{"compound": "tetragonal Fe2CoRu5Ga8", "space_group": "I4/mmm, #139", "method": "DFT-r2SCAN", "remark": "doubtful", "V/N [Å^3/atom]": 13.1}
{"compound": "tetragonal Ti5Ru4Cu", "space_group": "P4/m, #83", "system": "neutral ruthenium-site vacancy (VRu), 30-atom supercell, referenced to the pure elements", "method": "PET-MAD-S 1.6 (machine-learned potential)", "formation energy E_f [eV]": 2.54}
{"compound": "tetragonal RuAl2", "space_group": "I4/mmm, #139", "system": "niobium substituting for aluminum (NbAl), on 1 of 18 sublattice sites", "method": "DFT-HSE06", "calculated E_gap (HOMO-LUMO) [eV]": 0.000}
{"compound": "scheelite-type barium tungsten oxide", "space_group": "I4_1/a, #88", "system": "silver substituting for tungsten (AgW), on 1 of 8 sublattice sites", "method": "DFT-r2SCAN", "ΔE_sub [eV]": 14.86}
{"compound": "CsTiSe2", "space_group": "C2/c", "method": "DFT (LDA)", "maximum site-projected spin moment [Bohr magnetons]": 0.695}
{"compound": "BeZnTe2", "space_group": "P3m1", "system": "(11-20) surface, 8.2 Å film", "method": "HSE12s", "ionisation energy [eV]": 5.94}
{"compound": "Ta2Pd", "space_group": "P4/nmm", "system": "neutral B interstitial, 24-atom cell, Ta-rich", "method": "mBEEF", "remark": "doubtful: it includes the strain energy of another functional's geometry", "formation energy E_f [eV]": 0.24}
{"compound": "HfTi2V2N5", "space_group": "I4/mmm", "method": "WC", "density of states within about 0.2 eV of the Fermi energy [states/eV per atom]": 0.555}
{"compound": "trigonal Y9Al3N2", "space_group": "P-3m1, #164", "system": "neutral aluminum-site vacancy (VAl) (site 2 of 2), 28-atom simulation cell", "method": "DFT-r2SCAN", "average outward breathing displacement of the defect's nearest neighbours [angstrom]": 0.031, "maximum displacement of a host atom from its unrelaxed position [angstrom]": 0.791}
{"compound": "tetragonal Pd4SiP", "space_group": "I4_1/amd, #141", "system": "(1 1 0) surface plane, 6.0 Å thick film", "method": "DFT-PBEsol", "calculated E_g [eV]": 0.00}
{"compound": "tetragonal RbAuC2", "space_group": "P4/mmm, #123", "system": "(1 1 0) surface plane, 12.6 Å thick film", "method": "SCAN", "remark": "doubtful: it includes the strain energy of another functional's geometry", "surface energy γ [J/m²]": 0.16}
{"compound": "tetragonal TaMnPt2", "space_group": "P4/mmm, #123", "system": "niobium substituting for tantalum (NbTa), on 1 of 8 sublattice sites", "method": "DFT-PBEsol", "ΔE_sub [eV]": 0.12}
{"compound": "tetragonal Mg2La3Ag", "space_group": "P4/mmm, #123", "system": "gold substituting for silver (AuAg), on 1 of 4 sublattice sites", "method": "DFT-PBEsol", "density of states within about 0.4 eV of the Fermi energy [states/eV per atom]": 1.011}
{"compound": "trigonal PtPd2Te3Se3", "space_group": "P3m1, #156", "method": "PET-OMat-S (machine-learned potential)", "V/N [Å^3/atom]": 23.0}
{"compound": "hexagonal HfTa3C2", "space_group": "P6_3/mmc, #194", "system": "neutral carbon-site vacancy (VC), 48-atom supercell, referenced to the pure elements", "method": "DFT-HSE06", "remark": "doubtful: it includes the strain energy of another functional's geometry", "formation energy E_f [eV]": 1.87}
{"compound": "tetragonal BaCoRhGe2", "space_group": "I-4m2, #119", "system": "(1 0 0) surface plane, 6.1 Å thick film", "method": "PET-OMat-S (machine-learned potential)", "surface energy γ [J/m²]": 1.01}
{"compound": "hexagonal CaAs", "space_group": "P-62m, #189", "system": "(10-10) surface plane, 11.3 Å thick film", "method": "DFT (LDA)", "work function Φ [eV]": 3.04}
{"compound": "ZrP2O6F2", "system": "sheet", "method": "DFT-PBEsol", "calculated largest energy gap near the Fermi level [eV]": 4.273, "calculated E_gap (HOMO-LUMO) [eV]": 4.273}
{"compound": "dititanium carbide", "system": "(100) surface slab, around 10 angstroms thick, outermost titanium swapped out for tantalum", "method": "DFT-PBEsol", "density of states within about 0.2 eV of the Fermi energy [states/eV per atom]": 0.785}
{"compound": "cubic IrRhAl2", "space_group": "Fm-3m, #225", "system": "(1 1 0) surface plane, 10.5 Å thick film", "method": "DFT-HSE06", "remark": "doubtful: it includes the strain energy of another functional's geometry", "surface energy γ [J/m²]": 2.12}
{"compound": "Cs2Ge3Te5", "space_group": "C2/m", "system": "Ba substituting for Cs, 1 in 6", "method": "PET-MAD-S 1.6 (machine-learned potential)", "ΔE_sub [eV]": -1.37}
{"compound": "orthorhombic CoGeTe", "space_group": "Pbca, #61", "system": "neutral antisite tellurium on the germanium sublattice (TeGe), 24-atom supercell, referenced to the pure elements", "method": "DFT-PBEsol", "remark": "doubtful", "formation energy E_f [eV]": 0.96}
{"compound": "tetragonal Zr2TaRh", "space_group": "P4/mmm, #123", "system": "tin substituting for tantalum (SnTa), on 1 of 8 sublattice sites", "method": "PET-MAD-S 1.6 (machine-learned potential)", "ΔE_sub [eV]": -1.03}
{"compound": "K2Pt", "space_group": "Fm-3m", "system": "(311) surface, 11.3 Å film", "method": "DFT-HSE06", "mean nearest-neighbour distance [angstrom]": 3.103, "vertical distance between the film's topmost and bottommost nuclei [angstrom]": 10.05, "shortest interatomic distance [angstrom]": 2.924}
{"compound": "cubic AgCuAl6", "space_group": "Fm-3m, #225", "system": "manganese substituting for copper (MnCu), on 1 of 4 sublattice sites", "method": "DFT-r2SCAN", "cell length a [angstrom]": 7.942, "⟨d⟩ from the doped site to its 12 NNs [angstrom]": 2.809, "relative variation of the volume per atom [%]": 0.240}
{"compound": "Y4ZnAl", "system": "(101) surface slab, around 10 Å in thickness", "method": "vdW-DF-cx", "work function Φ [eV]": 3.04}
{"compound": "monoclinic LiCrGe2O6", "space_group": "C2/c, #15", "system": "(0 1 0) surface plane, 8.5 Å thick film", "method": "DFT-r2SCAN", "net magnetization [μ_B/atom]": 0.30}
{"compound": "rhombohedral MgIr2Zn6", "space_group": "R-3m, #166", "system": "(11-20) surface plane, 7.3 Å thick film", "method": "DFT-r2SCAN", "work function Φ [eV]": 4.15}
{"compound": "tetragonal PtCu2Al", "space_group": "I-4m2, #119", "system": "silicon substituting for aluminum (SiAl), on 1 of 8 sublattice sites", "method": "DFT-r2SCAN", "cell length a [angstrom]": 3.765, "c [angstrom]": 7.306, "⟨d⟩ from the doped site to its 12 NNs [angstrom]": 2.623, "relative variation of the volume per atom [%]": -0.357}
{"compound": "trigonal Ca2MgS3", "space_group": "P-3m1, #164", "system": "(10-10) surface plane, 10.1 Å thick film", "method": "DFT-r2SCAN", "electron affinity χ [eV]": 3.11}
{"compound": "Ru3Rh2CoAl6", "space_group": "Immm", "method": "r²SCAN+rVV10", "V/N [Å^3/atom]": 12.8}
{"compound": "BaAgBi", "space_group": "P63/mmc", "system": "As substituting for Bi, 1 in 8", "method": "DFT-r2SCAN", "cell length a [angstrom]": 4.938, "c [angstrom]": 9.309, "⟨d⟩ from the doped site to its 3 NNs [angstrom]": 2.680, "relative variation of the volume per atom [%]": -2.057}